First-principles data

When a neutral Cu interstitial in HfTiSe3Te (P21/m) (24-atom cell, from the pure elements) is calculated with HSE06+D3(BJ) (remark: doubtful: it includes the strain energy of another functional's geometry), the E_form is 0.2 eV.
When SnY₅Se₄ (I4/m) is calculated with SevenNet-0 (machine-learned potential) (remark: without LO-TO splitting), the ω_max(Γ) is 200 1/cm.
We ran DFT-HSE06 on CsRbTe3 (Cmc21) and found that its enthalpy of formation is -0.8 eV atom⁻¹.
We ran PET-OMAD-S (machine-learned potential) on Pd2Se3 (Pbcn) and found that its volume is 19 A^3/atom.